Simulation summary

compound; space group; system; functional; remark; result
one Nb atom on a free-standing 1H-WS2 sheet with an O impurity on one S site of the upper surface; -; -; rev-vdW-DF2 on r2SCAN+rVV10 geometries; "the same calculation in r2SCAN+rVV10 missed its lab check; a lower state that displaces an atom of the sheet isn't counted"; "adsorption energy at the most stable site, relative to the isolated atom (positive = bound) 2.91 eV; most favorable site energy, adatom on the perfect sheet as reference -0.50 eV"
the reaction SiI3N(CH3)2* → SiI2N(CH3)2* + I* on Mo/Si-terminated tetragonal MoSi2(110); -; -; optB88-vdW//rev-vdW-DF2; "the same calculation in rev-vdW-DF2 missed its lab check; only an estimate, as no saddle converged; further bonds break past the saddle"; "energy barrier for the surface reaction from the adsorbed initial state 0.10 eV; ETS relative to the gas-phase reactant -2.81 eV"
W(110)/a-Al2O3/W(110) stack with 6.2 extra O atoms per nm²; -; "W atom (bonded to 2 O at 2.10 to 2.17 Å and 7 W at 2.64 to 3.19 Å; bonded to the added O; in the electrode's outer plane) at interstitial O (1.4 Å outside the electrode's outer plane) in a stack"; r²SCAN; "one small model of the interface; the stack has a lower, rebuilt form"; Bader charge on W in the ground state 0.52 e
Ta5N6; P63/mcm; Mn_i diffusion; RPBE on r2SCAN geometries; "not checked against measurements; a lower path may be missing; may be a little too low, as the path may rely on the cell's periodic images"; "migration energy in the (001) plane 3.61 eV; upper bound on the barrier to 3D long-range migration, Em 6.07 eV; highest saddle-point energy along the Mn diffusion path relative to bulk Mn 5.77 eV"
α-cristobalite SiO2(101) with 4.9 single silanols per nm²; -; "reaction O-Sn(NMe2)2(OH)* + H2O → O-Sn(NMe2)(OH)2* + HNMe2 (co-reactant's ligand exchange; following O-H* + Sn(NMe2)4 → O-Sn(NMe2)3* + HNMe2 and then O-Sn(NMe2)3* + H2O → O-Sn(NMe2)2(OH)* + HNMe2; the grafted Sn is bonded to one O of the surface), 1.63 nm² cell"; HSE06-D3(BJ)//r2SCAN+rVV10; -; "calculated thin-slab band gap with surface states for the starting surface 4.64 eV; highest occupied orbital energy E_HOMO of the unreacted slab (vacuum level at zero) -6.27 eV; slab LUMO energy relative to vacuum before the reaction step -1.64 eV; calculated band gap of the thin slab at the transition state (surface states included) 4.17 eV; calculated gap between the highest occupied and lowest unoccupied levels of the reacted thin slab (surface states included, any gaseous product removed) 4.51 eV; highest occupied level of the slab relative to the vacuum level after the reaction and removal of any gaseous product -6.60 eV"
Si3N4/Al0.25Ga0.75N stack with interfaces on the polar Al0.25Ga0.75N faces; -; "N atom (bonded to 3 Si at 1.66 to 1.76 Å; 5.3 Å from the defect's centre; 5.4 Å into the amorphous Si3N4 from the interface at the metal face (0001) of Al0.25Ga0.75N) at an N vacancy (charge -1; 3.7 Å into the amorphous Si3N4 from the interface at the N face (000-1) of Al0.25Ga0.75N) in a stack"; r2SCAN ΔSCF on HSE06 geometries; "atoms' shifts narrowly missed their lab check; one small model of the interface"; N 1s binding energy shift with respect to the same atom without the defect -0.10 eV
β-silicon nitride; P63/m; substitutional Hf impurity at the Si site next to a substitutional Ge impurity at the Si site, charge -2, atom: Hf with 6 N at 1.92 to 2.71 Å, part of the defect; r²SCAN; -; ground-state Bader charge of Hf 2.38 e
reaction Si(OH)2(CH3)(OSiH3) + S(O)2(OH)(OOH) → Si(OH)2(OCH3)(OSiH3) + H2SO4 in aqueous solution; -; 1 mol dm⁻³ in pure water, undissociated forms, no explicit solvent; ωB97M-V/SMD//B3LYP-D4; checked against only a few measurements; "change in Gibbs energy on reaction at 25 °C -349.0 kJ mol⁻¹; ΔE_rxn (electronic) -355.1 kJ mol⁻¹"
W self-diffusion along the Σ9 (221)[1-10] symmetric tilt grain boundary in bcc W; -; -; RPBE; the same calculation in r2SCAN missed its lab check; "activation energy Q for diffusion parallel to [1-10], incl. any defect formation 1.48 eV; activation energy Q for diffusion parallel to [11-4], incl. any defect formation 2.50 eV"
ZrO2, tetragonal, S.G. P42/nmc, cation sites 9.38% Y and 9.38% V; -; zero pressure, one Zr26Y3V3O64 SQS; HSE06 on r2SCAN+rVV10 geometries; not checked against measurements; calculated VBM–CBM gap (counting any defect levels) 3.69 eV
SiGe (F-43m) with V on 6.25% of the Si sites (1.5×10²¹ cm⁻³); -; ordered alloy, periodic array of neutral dopants, at the undoped r2SCAN lattice; r²SCAN; not checked against measurements; "mean lattice strain Δa/a on cell relaxation 0.315 %; linear lattice dilation per unit dopant density 2.15 Å³; calculated strain-only band gap change ΔEg on doping 0.015 eV"
a shorted capacitor of tetragonal (P4mm) KNbO3 (001) between Ir(001) electrodes; -; 16 cation planes thick, ending in NbO2 below and KO above, fcc Ir strained to fit the film, abrupt single-domain model, polarized toward the top interface, reached by spontaneous reversal from the opposite polarity, planes counted from the interface that the polarization points away from; r2SCAN+rVV10; not checked against measurements; "out-of-plane polar cation–anion displacement δz in cation plane 7 0.15 Å; out-of-plane polar cation–anion displacement δz in cation plane 8 0.09 Å; out-of-plane polar cation–anion displacement δz in cation plane 9 0.15 Å; out-of-plane polar cation–anion displacement δz in cation plane 10 0.09 Å; out-of-plane polar cation–anion displacement δz in cation plane 11 0.15 Å; out-of-plane polar cation–anion displacement δz in cation plane 12 0.09 Å"
Zn4SeS3; P-43m; substitutional As impurity at the Zn site, chemically ordered alloy; DD-RSH-CAM; -; "r_min(As–S), charge state q = +3 2.20 Å; magnitude of the As displacement from its lattice site for defect charge +3 0.04 Å; r_min(As–S), charge state q = +2 2.34 Å; magnitude of the As displacement from its lattice site for defect charge +2 0.03 Å; r_min(As–S), charge state q = +1 2.46 Å; magnitude of the As displacement from its lattice site for defect charge +1 0.16 Å"
hafnium on the silicon site near the HfO2/silicon(001) interface; -; 1.3 Å into the Si from interface 2, the lower (001) face of Si against HfO2, at a site bonded to 4 Si; HSE06; "one site in one model; a metastable level; includes a wider rearrangement of the stack"; "Fermi energy relative to the Si VBM at which charge states -1 and -2 are equally stable 1.06 eV; (-1/-2) charge transition level below the CBM of Si 0.07 eV; trap energy ET − EV for the -1/-2 transition, with respect to the a-HfO2 valence band 3.91 eV; trap depth below the conduction band of amorphous HfO2, -1/-2 transition 1.64 eV"
monoclinic zirconia; -; substitutional Tc impurity at the Zr site, μ_tot(q = +1) = 2 μB, μ_tot(q = 0) = 3 μB; HSE06; -; "mass-weighted atomic displacement between the relaxed +1 and 0 charge states 3.57 amu^½ Å; maximum ionic displacement between the +1 and 0 charge states 0.41 Å"
wurtzite aluminum nitride; P63mc; interstitial Au, q = +1, defect density 1×10²⁰ cm⁻³, without phonon-carrier scattering, orientational average; HSE06 (partly with r2SCAN force constants) + T-matrix and Boltzmann transport; "the same calculation in r2SCAN missed its lab check on dopants that give free carriers; the defect's scattering is probably a little low; rough, as an atom is too loosely held to be harmonic"; "lattice contribution to the thermal conductivity at 200 K 101 W/m·K; lattice contribution to the thermal conductivity at 400 K 74.9 W/m·K; lattice contribution to the thermal conductivity at 600 K 59.3 W/m·K"
vanadium aluminum carbide; P63/mmc; Mn+1AXn (MAX) phase, pulled along [2-1-10], remaining stress components fully relaxed; r²SCAN; run without spin, though a magnetic state lies lower at the highest stress; "volume change at 15% tensile strain 7.8 %; volume change at 17.5% tensile strain 9.2 %"
uncovered InAs(110); -; "band of the Hf-Cl stretch of Cl bonded to Hf (the higher in wavenumber of 2 such; one mode per cell) at the reacting site after the step HfCl4 → HfCl3* + Cl*, in-plane cell area of 1.6 nm²"; rev-vdW-DF2; "not checked against measurements; the product may have lower forms"; infrared intensity per cell for polarization perpendicular to the surface 24 km/mol
non-crystalline Ga2O3; -; "O atom (bonded to 3 Ga; 2.67 Å from the defect) at an O vacancy with one H 2.6 Å away (charge -1; as H on metal; the missing O was bonded to 4 Ga; the metals nearest to the vacant site are Ga at 1.5 Å, Ga at 1.8 Å, Ga at 2.3 Å, Ga at 2.3 Å and Ga at 3.3 Å)"; HSE06 on r2SCAN geometries; "such values missed their lab check; a learned potential made the glass; metals trap two of the electrons"; ¹⁷O C_Q 6.34 MHz
clean (100) surface of TiN; -; "Cl atom (bonded to Mo, and to Ti of the surface; one of 3 alike) of intact adsorbed MoOCl4, surface coverage 0.86 nm⁻²"; r2SCAN+rVV10; "partly dissociated, with a bond stretched by over 18%; may be in another magnetic state"; "Cl-Mo bond distance 2.45 Å; adsorbate–substrate bond distance d(Cl–Ti) 2.42 Å; vertical offset Δz from the highest non-H atom of the pre-adsorption surface 2.4 Å"
interstitial N2 in amorphous InGaZnO_x (In:Ga:Zn = 4:2:3); -; -; HSE06; "a learned potential made the glass; not checked against measurements; a lower hop is often missed; one hop doesn't show how mobile it is"; standard deviation of the lowest single-hop N2 migration barrier over void-adjacent sites in charge state 0 0.67 eV
a-In-Zn-O (cation ratio In:Zn = 5:1); -; "O atom (bonded to 3 In; 3.46 Å from the defect) at interstitial H (charge -1; as a hydroxyl; nearest metals Zn at 2.3 Å, Zn at 2.6 Å, In at 2.7 Å, In at 2.7 Å and In at 3.0 Å)"; LAK on r2SCAN geometries; "such values missed their lab check; a learned potential made the glass; it may ionize in a larger cell; metals trap two of the electrons, and in HSE06 such forms are almost never as stable as charge +1; includes a lasting rearrangement of the glass"; ¹⁷O C_Q 5.13 MHz
Mg-doped polar orthorhombic Hf0.75Zr0.25O2 (Pca2₁) with Mg on 3.12% of cation sites and charge-compensating vacancies on 1.56% of O sites; -; unstressed, one Hf23Zr8MgO63 SQS, +P to −P along the lowest unconstrained path located, 32 f.u. switched; r²SCAN; not checked against measurements; polarisation switching barrier 56.0 meV per formula unit
nickel monoaluminide; Pm-3m; shear plane (001), shear direction [100], remaining stresses zero; RPBE; past the first instability in r2SCAN; "Cauchy shear stress τ under 19.2% shear deformation 16.9 GPa; Cauchy shear stress τ under 21% shear deformation 17.2 GPa; Cauchy shear stress τ under 22.3% shear deformation 17.2 GPa; Cauchy shear stress τ under 24.5% shear deformation 17.0 GPa; Cauchy shear stress τ under 28% shear deformation 16.6 GPa"
a single Ag adatom at a B step (with a triangular microfacet) of Re(0001); -; -; transition-state theory on r2SCAN+rVV10; this method missed its lab check on barriers; "hopping rate per path for step descent at 25 °C 5.5e+06 s⁻¹; hopping rate per path for step descent at 100 °C 6.2e+07 s⁻¹; hopping rate per path for step descent at 250 °C 9.8e+08 s⁻¹; hopping rate per path for step descent at 400 °C 4.5e+09 s⁻¹"
a-Ga-Zn-O (cation ratio Ga:Zn = 5:1); -; "O atom (of those within 4 Å) whose 1s level changes most at an O vacancy holding one H (charge -1; with two electrons trapped on metals)"; LAK ΔSCF on r2SCAN geometries; "not checked against measurements; a learned potential made the glass; without the cell's charged background, about 0.2 eV higher per unit of positive charge; some sites include a lasting rearrangement of the glass"; "mean O 1s core-level binding-energy shift over 27 sites (relative to the O mean in the defect-free film) -0.47 eV; ΔBE(O 1s) relative to the O mean in the defect-free film (min of 27 sites) -1.59 eV; highest O 1s core-level shift among 27 sites, relative to the mean O 1s binding energy of the defect-free film 0.45 eV; average O 1s binding energy shift of the 4 O atoms coordinated by 2 Ga, with respect to the O average in the defect-free film -1.15 eV; chemical shift of the O 1s binding energy with respect to its average in the defect-free film, averaged over the 4 O atoms bound to 2 Ga and 1 Zn -0.69 eV; average O 1s binding energy shift of the 15 O atoms coordinated by 3 Ga, with respect to the O average in the defect-free film -0.31 eV"
first-order saddle point on the gas-phase ligand-exchange pathway from SiH(OCH3)3 + BH3 to SiH2(OCH3)2 + BH2OCH3; -; S = 0 pathway; ωB97X-D3(BJ); -; "magnitude of the imaginary vibrational frequency 132 1/cm; length of the additional Si-B bond between the two reactants 2.37 Å; MBO of the extra Si–B bond between the two reactants 0.22; Σq_Hirshfeld (atoms of reactant 1) 0.12 e"
the reaction (CH3)2NNH2* → CH3N(CH2)NH2* + H* on Mo(110) precovered with 2.3 (Cp) per nm²; -; 1.75 nm² cell; harmonic transition-state theory on optB88-vdW//rev-vdW-DF2; "the same calculation in rev-vdW-DF2 missed its lab check on clean surfaces' barriers; may be too fast, as any rise to the separated fragments isn't counted"; "log10 of the rate constant of the forward reaction in s⁻¹ at 200 °C 7.9; log10 of the rate constant of the forward reaction in s⁻¹ at 300 °C 8.7; log10 of the rate constant of the forward reaction in s⁻¹ at 400 °C 9.3"
reaction Ni(PF3)4(g) + 2 SiH2Cl2(g) → NiSi2(s) + 4 PF3(g) + 4 HCl(g), per Ni(PF3)4 consumed; -; -; optB88-vdW//rev-vdW-DF2; this method missed its lab check, putting depositions too far uphill; "reaction free energy at 200 °C with each gas at 1 bar 0.34 eV; reaction free energy at 300 °C with each gas at 1 bar -0.37 eV"
diniobium nitride; P-31m; substitutional Cd impurity at the Nb site, element-rich limits at μi = μi(pure element) or where a vacancy formation energy reaches zero, other compounds neglected; PBEsol on r2SCAN geometries; not checked against measurements; "dissolution energy of Cd from bulk Cd (Nb-rich) 3.18 eV; dissolution energy of Cd from bulk Cd (N-rich) 1.57 eV"
baddeleyite-type hafnium oxide; -; substitutional Tc impurity at the Hf site, charge -1, spin 1, about C1 symmetry, nucleus: Hf with 7 O at 2.04 to 2.24 Å, 3.33 Å from the atom with the most spin; r2SCAN on HSE06 geometries; "hardly checked against measurements for such a metal; the isotropic part lacks core polarization"; "isotropic hyperfine coupling constant of ¹⁷⁷Hf 6.26 MHz; ¹⁷⁷Hf anisotropic hyperfine parameter b (A∥ = a + 2b) 0.32 MHz"
amorphous In-Ga-Zn oxide (In:Ga:Zn = 1:1:2); -; "O atom (bonded to 4 Zn; 3.72 Å from the defect) at an O vacancy (charge +2; the missing O was bonded to 2 Ga and 1 Zn; nearest metals Zn at 2.6 Å, Ga at 2.9 Å, Ga at 3.0 Å, Zn at 3.1 Å and Zn at 3.2 Å)"; r²SCAN; "such values missed their lab check; a learned potential made the glass; includes a lasting rearrangement of the glass"; "¹⁷O C_Q -2.64 MHz; EFG asymmetry parameter η 0.31"